| Compound | Case | Theory | Remark | Electric quadrupole coupling constant C_Q of the O-17 nucleus [MHz] |
|---|---|---|---|---|
| non-crystalline InGaZnO₄ | O atom (bonded to 2 In and 1 Ga; 2.97 Å from the defect) at an O vacancy holding one H (charge +1; as H on metal; the missing O was bonded to 2 Ga and 1 Zn; nearest metals Ga at 1.8 Å, Zn at 2.0 Å, Ga at 2.8 Å, Zn at 3.2 Å and In at 3.3 Å) | LAK on r²SCAN geometries | such values missed their lab check; a learned potential made the glass | 4.43 |